Simulation summary

* rhombohedral Ba2InRh3O8 (R3m): HSE06 hybrid DFT V/N 15.0 Å^3/atom
* monoclinic BaNbP2O8 (C2/m): r2SCAN meta-GGA V/N 14.6 Å^3/atom
* trigonal Ge6SiC (P3m1): HSE06 hybrid DFT V/N 19.8 Å^3/atom
* orthorhombic SrScPO (Pmc21): r2SCANh V/N 23.8 Å^3/atom
* Na2Pb2S3 (C2/m), +0.75% uniaxial strain along [001]: PET-OMAD-S (machine-learned potential) V/N 28.4 Å^3/atom
* hexagonal NbSnS2Se2 (P-6m2): r2SCAN+D3(BJ) V/N 22.1 Å^3/atom
* trigonal Ga6As5N (P31m): PET-OMAD-S (machine-learned potential) V/N 20.3 Å^3/atom
* monoclinic ordered Ga0.5Al0.5As (C2/m): DFT (PBEsol) V/N 23.3 Å^3/atom
* monoclinic Cu4SnPbSe6 (Cm): vdW-DF2 V/N 27.3 Å^3/atom
* rhombohedral CAsO3 (R-3m): HSE06+D3 V/N 11.5 Å^3/atom
* Ba2ZrHfO6 (P4/mmm): r2SCAN meta-GGA V/N 14.7 Å^3/atom
* tetragonal Al2ScSn (P4/mmm): DFT (PBEsol) V/N 18.9 Å^3/atom
* Cs2BaCaZnSe4 (Cm), +2% biaxial strain in the (010) plane: PET-OMAD-S (machine-learned potential) V/N 36.1 Å^3/atom
* trigonal Al3NP2 (P3m1), at p = 10 GPa: PET-MAD-S 1.6+D3(BJ) (machine-learned potential) V/N 15.3 Å^3/atom
* orthorhombic Li5CdCu4 (Cmmm): HSE06 hybrid DFT V/N 14.8 Å^3/atom
* Ta4WMo (P4/mmm): PET-OMat-S (machine-learned potential) V/N 17.4 Å^3/atom
* orthorhombic V4WFe (Cmmm): BEEF-vdW V/N 13.3 Å^3/atom
* triclinic Na2PtI4Br2 (P-1): HSE06+D3(BJ) V/N 30.7 Å^3/atom
* tetragonal Mg3TiAg4 (P4/mmm): DFT (PBEsol) V/N 17.4 Å^3/atom
* tetragonal Ir2CuAl (P4mm): TM V/N 13.1 Å^3/atom
* La2InTe (Cmcm): HSE06 hybrid DFT V/N 33.5 Å^3/atom
* tetragonal Ta2Pd3Ru3Si4 (I4/mmm): vdW-DF-cx V/N 13.9 Å^3/atom
* Ga2NAs (R3m): SCAN V/N 16.7 Å^3/atom
* tetragonal ordered BeS0.5Se0.5 (P-4m2), -1% (100) biaxial strain: SCAN V/N 15.5 Å^3/atom
* cubic RhPdCuAl (F-43m), +2% (111) biaxial strain: r2SCAN+D3(BJ) V/N 13.3 Å^3/atom
* CaMgO2 (Pmmn): r2SCAN+D3(BJ)-ATM V/N 11.5 Å^3/atom
* tetragonal Ta3Mn (P4/mmm): r2SCAN meta-GGA V/N 16.1 Å^3/atom
* HfNbTi2N4 (I4/mmm): N12 V/N 10.1 Å^3/atom
* rhombohedral CdZn3S2Te2 (R3m): PET-OMAD-S+D3(BJ) (machine-learned potential) V/N 23.9 Å^3/atom
* rhombohedral In3Ga2P4Sb (R3m): DFT (PBEsol) V/N 24.9 Å^3/atom
* orthorhombic Ga5N3O3 (Pmm2): HSE06 hybrid DFT V/N 12.4 Å^3/atom
* triclinic AlPOTe3 (P1): mBEEF V/N 31.1 Å^3/atom